Calculated properties

formula	system	functional	remark	result
a C dangling bond (backed by three Si) near the interface of SiO2 on the polar faces of 4H-SiC (model 3)	0.9 Å into the 4H-SiC from interface 2, the C face, (000-1), of 4H-SiC against SiO2	r2SCAN	one site in one model; the same calculation in HSE06 failed its lab check	ε(0/-1) − E_VBM, 4H-SiC 1.39 eV
an O vacancy with added N near the interface of Al2O3 on 4H-SiC(0001)	0.8 Å into the amorphous Al2O3 from interface 1, the Si face, (0001), of 4H-SiC against Al2O3	TASK	one site in one model; one charge is only metastable; the same calculation in HSE06 missed its lab check	ε(+1/0) − E_VBM, 4H-SiC -1.20 eV